Task: estimate the GGA-PBEsol result for spinel Lu2CdS4.
Answer: compression modulus 74 GPa

Task: estimate the r²SCAN result for YNi2B2C (I4/mmm) (at 15 GPa).
Answer: calculated Eg 0.00 eV
Measurements on YNi2B2C (I4/mmm) at ambient pressure find a band gap of 0 eV (a metal, no gap).